DFT results

Formula & Space group & Method & Result & expt. \\
\hline
Cu₃Sn & P6₃/mmc & PBEsol & theoretical density 9.263 g/cm3; mean nearest-neighbour distance 2.602 Å; unit-cell edge length a 5.489 Å; lattice parameter c 4.251 Å; ⟨d⟩ from the Cu site to its 12 NNs 2.688 Å & Cu3Sn (phase not stated): density = 8.9 g/cm³ (298 K) \\
NbPtSe₂Te₂ & P2/m & PBE+D3(BJ) & theoretical density 8.100 g/cm3; mean nearest-neighbour distance 2.632 Å; unit-cell edge length a 5.797 Å; b 3.686 Å; lattice parameter c 6.736 Å; conventional-cell β 92.68 deg & - \\
InBN₂ & P3m1 & LDA & theoretical density 6.305 g/cm3; mean nearest-neighbour distance 1.728 Å; unit-cell edge length a 3.008 Å; lattice parameter c 10.33 Å; ⟨d⟩ from the B site to its 4 NNs 1.732 Å & - \\
Sn₃ZnO₄ & R3m & rev-vdW-DF2 & theoretical density 5.931 g/cm3; mean nearest-neighbour distance 2.153 Å; unit-cell edge length a 3.741 Å; lattice parameter c 33.65 Å; ⟨d⟩ from the Zn site to its 2 NNs 2.095 Å & - \\
Te₂SnO₆ & P2₁/c & PBEsol & theoretical density 4.989 g/cm3; mean nearest-neighbour distance 1.916 Å; unit-cell edge length a 5.548 Å; b 6.952 Å; lattice parameter c 9.739 Å; conventional-cell β 123.6 deg & - \\
Li2BiNbO6 & R3 & PBEsol & theoretical density 5.800 g/cm3; mean nearest-neighbour distance 2.015 Å; unit-cell edge length a 5.346 Å; lattice parameter c 14.29 Å; ⟨d⟩ from the Bi site to its 6 NNs 2.134 Å & - \\
BaCaHf₂O₆ & Pmm2 & PBE & theoretical density 7.269 g/cm3; mean nearest-neighbour distance 2.175 Å; unit-cell edge length a 4.149 Å; b 8.281 Å; lattice parameter c 4.192 Å; ⟨d⟩ from the Ca site to its 4 NNs 2.454 Å & - \\
WIr₃O₈ & Cmmm & PBE & theoretical density 10.98 g/cm3; mean nearest-neighbour distance 1.978 Å; unit-cell edge length a 6.481 Å; b 6.551 Å; lattice parameter c 6.329 Å; ⟨d⟩ from the Ir site to its 6 NNs 2.031 Å & - \\